Simulation summary

Calculations on CaCo₂ZrO₆ [R32, #155] (at 1.5 GPa) with DFT-PBEsol yield a volume of 9.5 Å³/atom.
Calculations on Sn3Ge3As8 [R3] with SevenNet-l3i5 (machine-learned potential) yield a lowest optical phonon at the zone centre (negative if imaginary) of 21.67 cm⁻¹.
With PBE+rVV10L, we obtain for HfVSe₄ [P4/mmm, #123] (remark: doubtful) a density of states within about 0.2 eV of the Fermi level of 0.347 states/eV per atom and a spin polarisation near the Fermi level of 44.60 %.
With HSE06@PBE, we obtain for GeWO₅ [I4mm, #107] (at 8 GPa) a computed band gap of 3.72 eV.